When Ca2YN2 [R-3m] is calculated with r2SCAN+rVV10, the bulk modulus K is 58 GPa.